{"compound": "orthorhombic SrCaMn₄Ge₄", "space_group": "Cmmm", "method": "r2SCAN", "remark": "without LO-TO splitting", "highest zone-center phonon frequency [cm⁻¹]": 244}